Q: What does r2SCAN give for a (11-20)-cut slab of NbSiC2 (ca. 8 Å thick, outermost niobium exchanged for tungsten)?
A: The workfunction is 4.6 eV.